Simulation summary

Q: What does DFT (r2SCAN) give for Ag2La4HgSn [Pmmm]?
A: The density of states within about 0.4 eV of the Fermi level is 0.893 states/eV per atom.

Q: What does r2SCAN+SOC give for a neutral C interstitial in HfZrCS [P-6m2] (32-atom cell)?
A: The density of states within about 0.4 eV of the Fermi level is 0.244 states/eV per atom.

Task: estimate the DFT (r2SCAN) result for PtCo6Rh [P4/mmm].
Answer: density of states within about 0.4 eV of the Fermi level 0.815 states/eV per atom, spin polarisation near the Fermi level -66.12 % and largest spin moment on one atom 2.030 μB

Task: estimate the hybrid DFT (HSE06) result for a neutral Pt monovacancy (site 3 of 3) in ordered CaPt2Ga1.5Al0.5 [P-4m2] (cell size N_atoms = 30).
Answer: density of states within about 0.4 eV of the Fermi level 0.362 states/eV per atom

Task: estimate the DFT (r2SCAN) result for a neutral P monovacancy in IrFeCaP2 [I-4m2] (cell size N_atoms = 25).
Answer: density of states within about 0.4 eV of the Fermi level 0.434 states/eV per atom

Q: What does DFT (PBEsol) give for InPt2ScSr [I-4m2]?
A: The density of states within about 0.4 eV of the Fermi level is 0.646 states/eV per atom.

Q: What does DFT (r2SCAN) give for a Ta atom occupying a Ti lattice site in Au2Ti [I4/mmm] (1/9 substitution)?
A: The density of states within about 0.4 eV of the Fermi level is 0.498 states/eV per atom, the spin polarisation near the Fermi level is 42.03 %, the net spin moment of the cell is 5.268 μB and the largest spin moment on one atom is 0.562 μB.

Q: What does DFT (PBEsol) give for Mn8Nb3Si [P3m1]?
A: The density of states within about 0.4 eV of the Fermi level is 1.223 states/eV per atom, the spin polarisation near the Fermi level is 0.93 % and the largest spin moment on one atom is 0.357 μB.